## NiRh2 (P-3m1, #164)
DFT (PBEsol) results
remark: without LO-TO splitting
top optical phonon: 268 cm-1